{"formula": "vacuum-separated ZrO2 (001) slab containing 6 cation layers and constructed from the monoclinic structure (space group P21/c)", "case": "1 Si_Zr in a bare 2×1 cell of 54 Å², dopants in the first subsurface cation layer", "xc": "r²SCAN on r²SCAN+rVV10 geometries", "remark": "the same calculation in r2SCAN+rVV10 missed its lab check; the doped film is only metastable with the dopants in the middle", "E_seg (vs. middle of the slab, negative = favorable) [eV per Si]": -0.473}
{"formula": "vacuum-separated HfO2 (-111) slab containing 6 cation layers and constructed from the monoclinic structure (space group P21/c)", "case": "with 2 H2O taken up on each face, doped with 1 Si for Hf per 44 Å² cell, dopants in the second cation layer", "xc": "one-shot HSE06 on r²SCAN+rVV10 orbitals and geometries", "remark": "the same calculation in r2SCAN+rVV10 missed its lab check", "E_seg (vs. middle of the slab, negative = favorable) [eV per Si]": -0.375}
{"formula": "substrate-free Hf0.5Zr0.5O2 film with a thickness of 6 cation layers, cut parallel to the (111) plane of the polar Pca21 crystal", "case": "polar axis c, Hf and Zr in alternate planes, with 1 × (OH⁻ added on the positive face and H⁺ added on the negative face), doped with 1 Si for Hf per 45 Å² cell, dopants in the outermost cation layer at the polarization's positive face", "xc": "PBEsol on r²SCAN+rVV10 geometries", "remark": "the same calculation in r2SCAN+rVV10 missed its lab check", "E_seg (vs. middle of the slab, negative = favorable) [eV per Si]": -1.250}
{"formula": "free-standing β-Ga2O3 (100) slab (C2/m phase) with 6 cation layers", "case": "indexed on a 12.2 × 3.0 × 5.8 Å cell, 2×1 cell, bare, doped with 1 Si for Ga and 1 N for O per 35 Å² cell, dopants in the second cation layer", "xc": "one-shot HSE06 on r²SCAN+rVV10 orbitals and geometries", "remark": "the same calculation in r2SCAN+rVV10 missed its lab check", "E_seg (vs. middle of the slab, negative = favorable) [eV per Si]": -0.139}